DFT results

compound & space group & case & functional & remark & result \\
\hline
SiH3N(C(CH3)(NCH3))(CH3) adsorbed at the δ-Ni2Si(100) facet terminated by nickel atoms (cell edges ordered b < a < c) & - & - & rev-vdW-DF2 & this method missed its lab check on binding energies; some starts fell apart, so it may be short-lived & Gibbs free energy change on adsorption (harmonic) at 200 °C and 10 Pa -1.30 eV; Gibbs free energy change on adsorption (harmonic) at 300 °C and 10 Pa -0.99 eV; Gibbs free energy change on adsorption (harmonic) at 400 °C and 10 Pa -0.67 eV \\
amorphous SiO2 with 4.1 OH/nm² & - & reaction O-H* + SnCl4 → O-SnCl3* + HCl, supercell area 1.45 nm², p_gas = 10 Pa & transition-state theory on HSE06-D3(BJ)//r2SCAN+rVV10 & r2SCAN+rVV10 missed its lab check on sticking probabilities; a lower path may exist; one patch of a glass that a learned potential made; the slab has a lower form & log10 of the site-normalized net reaction rate in s⁻¹ at 150 °C, with competing channels neglected -0.4; log10 of the site-normalized net reaction rate in s⁻¹ at 250 °C, with competing channels neglected -0.4; log10 of the site-normalized net reaction rate in s⁻¹ at 350 °C, with competing channels neglected -0.4; log10 of the site-normalized net reaction rate in s⁻¹ at 450 °C, with competing channels neglected -0.4 \\
gas-phase dissociation Ni(CO)3(NCMe) → Ni(CO)2(NCMe) + CO & - & NCMe: acetonitrile & r2SCAN-D4//ωB97X-D3(BJ) & not checked against measurements & BDE at 0 K 1.29 eV \\
Cl at the Σ3 (111)[1-10] symmetric tilt grain boundary (coherent twin) in fcc Ir & - & substituting for Ir, 1.3 solute atoms per nm² & DFT-r2SCAN & - & shortest chlorine-iridium distance 2.33 Å; Q_Bader of solute Cl -0.33 e; expansion normal to the boundary relative to the clean boundary 0.03 Å \\
InGaZnO4 (amorphous, low density, 5.24 g/cm³) & - & Zn atom (bonded to 4 O; 3.66 Å from the defect) at interstitial H (charge -1; as a hydroxyl; nearest metals Zn at 2.4 Å, In at 2.6 Å, In at 3.0 Å, Ga at 3.2 Å and Ga at 3.2 Å) & DFT-r2SCAN & not checked against measurements; a learned potential made the glass; metals trap two of the electrons, and in HSE06 such forms are almost never as stable as charge +1; includes a lasting rearrangement of the glass; without the cell's charged background, about 0.2 eV higher per unit of positive charge; with the core hole its sign may differ & initial-state chemical shift of the Zn 1s binding energy from its mean in the defect-free film 0.15 eV; Zn 1s binding energy shift in the initial-state approximation, relative to the same atom without the defect 0.08 eV \\
reaction iPr-dad* → 2 CH3CH(CH3)NCH* on Al/Ni-terminated NiAl(110) & - & iPr-dad: 1,4-diisopropyl-1,4-diazabutadiene & harmonic transition-state theory on RPBE//rev-vdW-DF2 & - & 200 °C forward rate constant, log10(k/s⁻¹) 3.1; 300 °C forward rate constant, log10(k/s⁻¹) 4.8; 400 °C forward rate constant, log10(k/s⁻¹) 6.0; log10 of the site-normalized backward rate constant in s⁻¹ at unit coverages, 300 °C 4.5; log10 of the reactive sticking coefficient at 300 °C -15.2 \\
cleavage of hydrogen from surface-bound CHC, with C2 and H both staying adsorbed, on tetragonal WSi2(112) terminated by silicon & - & - & harmonic transition-state theory on optB88-vdW//rev-vdW-DF2 & the same calculation in rev-vdW-DF2 missed its lab check on barriers; a much lower path may exist & 200 °C forward rate constant, log10(k/s⁻¹) -5.1; 300 °C forward rate constant, log10(k/s⁻¹) -1.8; 400 °C forward rate constant, log10(k/s⁻¹) 0.5; log10 of the site-normalized backward rate constant in s⁻¹ at unit coverages, 300 °C 5.7 \\
amorphous Al2O3 on amorphous In3GaZn2O8 & - & O vacancy with added NH (charge +3; spin moment 1 μB; 1.0 Å into the amorphous In3GaZn2O8 from the interface; nearest its centre are H at 0.5 Å, N at 0.5 Å and O at 1.6 Å) in a stack & PBEsol on HSE06 geometries & atoms' shifts narrowly missed their lab check; one small model of the interface; includes a wider rearrangement of the stack; atoms move off their sites & initial-state Ga 2p XPS shift produced by the defect at a single atomic site 3.1 Å from its center 0.54 eV; initial-state O 1s XPS shift produced by the defect at a single atomic site 3.1 Å from its center 0.64 eV; initial-state contribution to the defect-induced O 1s binding-energy shift ΔEB of an individual atom 3.2 Å from the defect center (algebraically lower of 2 distinct shifts at that distance) 0.45 eV; defect-induced O 1s core-level binding energy shift (initial-state approximation, single atom at 3.2 Å from the defect centre, higher-valued of 2 groups there) 1.84 eV; initial-state Ga 2p XPS shift produced by the defect at a single atomic site 3.4 Å from its center 0.59 eV; initial-state Al 2p XPS shift produced by the defect at a single atomic site 3.4 Å from its center 1.09 eV \\
MoOF4 adsorbed on the Mo(321) surface & - & - & detailed balance with unit sticking on rev-vdW-DF2 & this method missed its lab check on binding energies; some starts fell apart, so it may be short-lived & log10 k_des (s⁻¹) at 200 °C -28.8; log10 k_des (s⁻¹) at 300 °C -20.8; log10 k_des (s⁻¹) at 400 °C -15.1 \\
cyclo[CH2CH2CH2CHCH]* + * → cyclo[CH2CH2CHCHCH]* + H* on CoSi2(110) (Co/Si-terminated) & - & - & r2SCAN+rVV10//rev-vdW-DF2 & not checked against measurements & reaction energy E_rxn, non-interacting separate adsorbates 0.41 eV \\
wurtzite AlN alloyed with Ca and Zr at 16.7% and 16.7% of the cation sites, respectively & - & film orientation (0001), 0% biaxial strain, Al32Ca8Zr8N48 simulation cell, one quasi-random structure & DFT-PBEsol & the same calculation in r2SCAN+rVV10 missed its lab check & thickness-mode electromechanical coupling coefficient kt² 12.9 % \\
wurtzite AlN alloyed with In and La at 12.5% and 12.5% of the cation sites, respectively & - & cell and ions relaxed to zero stress, single Al36In6La6N48 SQS cell & DFT (LDA) & the same calculation in HSE06 missed its lab check & calculated energy gap (counting any defect levels) 2.1 eV \\
HfO2 with an amorphous structure & - & reaction Hf-O + H2O → Hf-OH + H-O of one molecule with one Hf-O bond, reaction at one typical 2.2 Å bond, where the attacked Hf has 6 O ligands and the departing O binds 4 Hf at 99°, 102° and 105° to that bond & transition-state theory on r2SCAN+rVV10 & not checked against measurements; a learned potential made the glass; other bonds change too; the search is unsure in glasses with a metal; rough, as the saddle's unstable mode wasn't resolved; the attacked bond doesn't fully break; a higher saddle may lie on the way; no tunnelling or back reaction & log10 of the reaction rate per bond in s⁻¹ at 400 °C, in equilibrium with the gas at 1 bar -9.2; log10 of the reaction rate per bond in s⁻¹ at 900 °C, in equilibrium with the gas at 1 bar -2.7 \\
gaseous tin tetraiodide (SnI4) & - & Sn atom (bonded to 4 I), isolated, in vacuum & r2SCAN ΔSCF on r2SCAN+rVV10 geometries & its calibration, in a metal, may not carry over & Sn 3d5/2 photoelectron peak position on a vacuum-referenced binding-energy scale calibrated with one experimental line 493.88 eV \\
gas-phase fragmentation of the In(O2CH)2⁻ anion to In(O2CH)⁻ and neutral O2CH & - & - & ωB97M-V//ωB97X-D3(BJ) & not checked against measurements & dissociation energy at 0 K 4.80 eV \\
amorphous Si3N4 with 4.3 NH2 and 4.3 NH per nm² & - & tetrakis(dimethylamido)hafnium adsorbed on a full inhibitor layer of butylamine (bound by BuNH2 → C4H11N*; 1.7 per nm²), 1.16 nm² cell & r2SCAN+rVV10 & not checked against measurements; one patch of a glass that a learned potential made; the reference layer relaxed to a lower form; the slab has a lower form & adsorption energy for molecular (undissociated) adsorption, negative if favourable -1.21 eV \\
wurtzite GaN alloyed with Ca and Hf at 25% and 25% of the cation sites, respectively & - & cell and ions relaxed to zero stress, single Ga24Ca12Hf12N48 SQS cell & HSE06 on r2SCAN+rVV10 geometries & this method missed its lab check & calculated energy gap (counting any defect levels) 2.5 eV \\
Ru(chd)(CO)3 adsorbed on Ru(10-15) & - & chd: 1,3-cyclohexadiene & detailed balance with unit sticking on optB88-vdW//rev-vdW-DF2 & the same calculation in rev-vdW-DF2 missed its lab check on binding energies; some starts fell apart, so it may be short-lived & log10 k_des (s⁻¹) at 200 °C -19.6; log10 k_des (s⁻¹) at 300 °C -12.5; log10 k_des (s⁻¹) at 400 °C -7.6 \\
gas-phase reaction CuBr2 → CuBr + Br & - & - & CCSD(T)//PBE0-D3(BJ) & a large T1 diagnostic; the program warned about an electronic state & BDE_298 191.4 kJ mol⁻¹ \\
B-O5Ta2 & - & F_{O} center, 8f site, 2-fold Ta coordination, ⟨d⟩ = 1.92 Å & DFT-r2SCAN & - & Q_Bader(F), q = +1 -0.75 e \\
cubic ZnS (zinc sulfide) & F-43m & coherent twin boundary with (111) as the twin plane, rotation twin, hole density of 10×10²⁰ /cm³ in the valence band & LDA on r2SCAN geometries & not checked against measurements & planar fault energy 8.8 mJ/m² \\
product complex of the gas-phase reaction CoCp(CO)2 + SiH(NH2)3 → CoH(CO)2 + Si(NH2)3(cyclo[CHCHCHCHCH]) & - & singlet; second reactant: a molecular model of a hydride on nitride; surface modeled: silicon nitride & PBE0-D3(BJ)//ωB97X-D3(BJ) (ωB97X-V for some structures) & not checked against measurements & relative enthalpy at 298 K (vs. separated reactants) 44.3 kJ mol⁻¹ \\
bare TiN(100) slab & - & reaction [C4H10N]* + MoCl5 → Cl* + [C4H10N]MoCl4 at a full inhibitor layer of butylamine (bound by BuNH2 → C4H10N* + ½ H2; 5.6 per nm²), supercell area 1.78 nm², p_gas = 10 Pa & transition-state theory on rev-vdW-DF2//r2SCAN+rVV10 & not checked against measurements; from a constrained structure, not a true saddle; the top may be a constrained point on the way into the layer; with estimated vibrations & lg of the reactive collision probability at the surface at 400 °C -4.3 \\
hydrogen-passivated (2×1) reconstruction of the silicon (001) surface, outside the reaction site & - & reaction BCl3(g) → BCl2* + Cl* (dissociative adsorption) at neighbouring atoms of two dimers in one row (bare Ge and bare Ge), surface supercell of 2.36 nm² & r2SCAN+rVV10 & this method missed its lab check on barriers; no saddle was found & Ea (relative to the path's starting point) 0.00 eV \\
gas-phase ZrF4 + Al(CH3)3 ligand-exchange product complex before dissociation into Zr(CH3)F3 and Al(CH3)2F & - & calculated as a singlet & PBE0-D3(BJ)//ωB97X-D3(BJ) & not checked against measurements & relative enthalpy at 298 K (vs. separated reactants) -121.0 kJ mol⁻¹ \\
barium-doped ZrO2 in the polar Pca2_1 phase, Ba on 6.25% of cation sites with compensating V_O on 3.12% of O sites & - & fully relaxed, one Zr30Ba2O62 SQS, uniform shift-across (SA) switching path through Pbcm, O passing through the cation planes & DFT-PBEsol & the same calculation in r2SCAN+rVV10 missed its lab check; real films switch at far lower fields & intrinsic coercive field from the maximum slope of the switching path, forward 14.9 MV/cm; intrinsic coercive field from the maximum slope of the switching path, backward 14.8 MV/cm \\
MgO (magnesium oxide) & - & Ni_{Mg} center & DD-RSH-CAM & this method missed its lab check on levels & free-to-bound emission linewidth at room temperature (electron capture in charge state +1) 0.81 eV \\
layered hexagonal (held flat) AlN with Ca on 4.17% of the cation sites and Hf on 4.17% of the cation sites & - & stress-free, one quasi-random Al44Ca2Hf2N48 cell & DFT-PBEsol & not checked against measurements & relative energy with respect to the wurtzite phase 160.5 meV per formula unit \\
elementary step CH3NH* → CH3* + NH* over silicon-terminated ZrSi2(021) indexed with c < a < b & - & - & harmonic transition-state theory on rev-vdW-DF2 & this method missed its lab check on barriers & 200 °C forward rate constant, log10(k/s⁻¹) -9.3; 300 °C forward rate constant, log10(k/s⁻¹) -5.3; 400 °C forward rate constant, log10(k/s⁻¹) -2.5; log10 of the site-normalized backward rate constant in s⁻¹ at unit coverages, 300 °C -13.3 \\
triclinic HfZrO4 (hafnium zirconium oxide) & P-1 & Sb_{Hf} center, alloy with ordered site occupancies & DFT-HSE06 & the host's gap may be too narrow; this method missed its lab check & charge-state transition level (−1/+1) referenced to the VBM 3.20 eV; charge-state transition level (−1/+1) under the CBM 2.25 eV \\
cubic Pt-Al compound PtAl2 & Fm-3m & N bound to the Pt vacancy & PBEsol on rescaled r2SCAN geometries & not checked against measurements; a lower, broken-up form of the interstitial isn't counted & log10 of the vacancy concentration per host atom required to trap 50% of the N at 100 °C -34.1; log10 of the vacancy concentration per host atom required to trap 50% of the N at 400 °C -19.2; log10 of the vacancy concentration per host atom required to trap 50% of the N at 800 °C -12.3 \\
N dangling bond (backed by two Si) near the interface of Si3N4 on Si(001) & - & 3.1 Å into the amorphous Si3N4 from interface 1, total charge 0, reaction: N• + H2 → N-H + H & RPBE + transition-state theory with a kT/h prefactor & one path at one site in one model; the products have a lower arrangement; not checked against measurements & base-10 logarithm of the reverse rate constant (s⁻¹) including zero-point energy at 125 °C 9.8; base-10 logarithm of the reverse rate constant (s⁻¹) including zero-point energy at 400 °C 11.3 \\